Simulation summary

When BF6H2P in No. 1 is calculated with r²SCAN+D4, the ΔEf is -2.2 eV per atom.
When C4N4S in P-1 is calculated with r²SCAN+D4, the ΔEf is 0.5 eV per atom.
When InNbPt in No. 189 is calculated with r2SCAN, the ΔEf is -0.4 eV per atom.
We ran r2SCAN on Mg2N5NbTi2 in No. 88 (NM calculation) and found that its ΔEf is -1.5 eV per atom.
We ran r2SCAN on KLiP2O6 in P21 and found that its ΔEf is -2.4 eV per atom.
We ran r²SCAN+rVV10 on HgWSe2 in P-6m2 and found that its ΔEf is -0.4 eV per atom.
We ran r²SCAN+rVV10 on FrCsTe in F-43m and found that its ΔEf is -1.2 eV per atom.
When CN2Nb3 in No. 193 is calculated with r2SCAN, the ΔEf is -1.1 eV per atom.
When Br2Co2O5Sr3 in No. 44 is calculated with r²SCAN+U+rVV10, the ΔEf is -2.2 eV per atom.
We ran r²SCAN+rVV10 on F3H5MgO11S3 in No. 1 and found that its ΔEf is -1.6 eV per atom.
We ran PBE on H2Na2O in No. 62 and found that its ΔEf is -0.8 eV per atom.
When CoO2Rb in No. 122 is calculated with HSE06, the ΔEf is -1.4 eV per atom.
We ran r2SCAN on Be2C2Lu in No. 164 and found that its ΔEf is -0.2 eV per atom.
We ran r²SCAN+rVV10 on CaBiOCl3 in Cmmm and found that its ΔEf is -1.9 eV per atom.
When Be7F2O6 in No. 8 is calculated with r2SCAN, the ΔEf is -3.0 eV per atom.
When PtBi2 in P31m is calculated with r²SCAN+rVV10, the ΔEf is -0.2 eV per atom.
We ran PBE on Ag2PdO4 in P42/mmc (no spin) and found that its ΔEf is -0.1 eV per atom.
We ran r2SCAN on BeLi2O2 in No. 45 and found that its ΔEf is -2.4 eV per atom.
We ran r2SCAN on Li2P2S6 in Pnnm and found that its ΔEf is -0.7 eV per atom.
We ran r²SCAN+rVV10 on CsKSe in No. 189 and found that its ΔEf is -1.3 eV per atom.
We ran r²SCAN+D4 on BiF5 in No. 15 and found that its ΔEf is -2.0 eV per atom.
We ran PBE on Li2AgSb in F-43m and found that its ΔEf is -0.5 eV per atom.
We ran HSE06 on F4LaRb in No. 62 and found that its ΔEf is -3.9 eV per atom.
When Cl2F5In2Rb in No. 139 is calculated with r²SCAN+rVV10, the ΔEf is -2.5 eV per atom.